Simulation summary

Calculations on Au3Co2Ti3 [No. 189] with EAM (force field) (remark: without LO-TO splitting) yield a highest optical phonon frequency at Γ of 283 cm^-1.
Measurements on Fe3Ge (P63/mmc) find a saturation moment per atom of 1.65 μB (hexagonal D0_19 (ε), 0 K). Calculations on D019 Fe3Ge with LDA+SOC yield a net spin moment of 1.4 μ_B/atom.
With DFT-PBEsol, we obtain for Ga4Si2TeSe [I-4] (at 1 GPa) a calculated VBM–CBM gap of 0.6 eV.
With LAK, we obtain for MoNb2O6 [No. 162] (remark: doubtful: it includes the strain energy of another functional's geometry) a formation enthalpy of -2.4 eV per atom.
With DFT-r2SCAN, we obtain for ZrPtSi [Pnma] (+2% uniaxial strain along [001], other dimensions held) an energy difference ΔE with respect to the unstrained lattice of 7.121 meV per atom and a uniaxial normal stress (compression negative) of 6.733 GPa.
In experiments on As (R-3m), the refractive index is 3.54 (at 589 nm). With r2SCAN+D3(BJ), we obtain for simple cubic arsenic (remark: doubtful: the k-mesh, or the interpolation on it, may be too coarse) an optical reflectance for 589 nm light of 91.20 %, a n at 589 nm of 1.199, a k (589 nm) of 7.046, a n at 193 nm of 0.700 and a k (193 nm) of 0.656.
With TASK, we obtain for AgH4NS4W [No. 82] a median photon energy of the optical transitions of 5.841 eV.
Calculations on FeCo4In5 [P4/mmm] with TM (remark: doubtful: it includes the strain energy of another functional's geometry) yield a formation enthalpy of 0.1 eV per atom.
With PBEsol+DMFT, we obtain for Co3Pt5 [No. 123] a calculated VBM–CBM gap of 0.0 eV.
Calculations on Al2C2Ta [No. 12] (C2/m order) with DFT-HSE06 (remark: doubtful: it includes the strain energy of another functional's geometry) yield an energy relative to the ordered C2/c structure of 4.997 meV per atom.
Calculations on Al2CoSn [No. 63] with r2SCAN+rVV10 yield an atomic volume of 16 Å³ per atom.
Calculations on Eu2O2Te [No. 164] with MACE-MPA-0 (machine-learned potential) yield a formation enthalpy of -2.5 eV per atom.